{"compound": "H interstitial near the o-Hf0.5Zr0.5O2(100)/a-Al2O3 interface", "system": "amorphous Al2O3 layer, 2.5 Å away from interface 2, bonded to 1 oxygen when the charge is +1 and to 2 aluminum when it is -1", "method": "r2SCAN meta-GGA", "remark": "one site in one model; the same calculation in HSE06 missed its lab check", "transition level above valence band of orthorhombic Hf0.5Zr0.5O2 (+1/-1) [eV]": 3.08}